Calculations on V substituting for Te in a sheet of Ti2TeSe6 (1 in 5) with DFT (r2SCAN) yield a net spin moment of the cell of 1 μB and a largest spin moment on one atom of 1.414 μB.

Calculations on Mn substituting for Fe (next to 4 B, 5 Co, 3 Fe and 3 Ni) in Fe3Co4NiB4 [Cm] (1 in 9) with optPBE-vdW (remark: doubtful: it includes the strain energy of another functional's geometry) yield a substitution energy of -0.15 eV.

Calculations on the (010) facet of CoPt5 [Cmmm, orthorhombic] (thickness t = 5.8 Å) with hybrid DFT (HSE06) (remark: doubtful: it includes the strain energy of another functional's geometry) yield a surface energy of 1.83 J/m2.

With MACE-MPA-0 (machine-learned potential), we obtain for the (0001) facet of NpPd3 [P63/mmc, hexagonal] (thickness t = 16.5 Å) a surface energy of 1.13 J/m2.